{"compound": "LaY3Co2", "space_group": "C2/m", "method": "DFT (r2SCAN)", "Bader volume averaged over La sites [Å3]": 29.9, "Bader volume averaged over Y sites [Å3]": 27.1, "Bader volume averaged over Co sites [Å3]": 23.9}